First-principles data

When the TiSi/ZnTe(110) contact is calculated with DFT-r2SCAN, the specific interfacial energy is 0.94 J/m^2. We ran DFT-r2SCAN on the VZn3/ZnTe(001) contact and found that its specific interfacial energy is 0.99 J/m^2. We ran DFT-r2SCAN on Y on Ge(110) and found that its specific interfacial energy is -2.59 J/m^2. When the PdTe/AlN(0001) contact is calculated with DFT-r2SCAN, the specific interfacial energy is 1.87 J/m^2.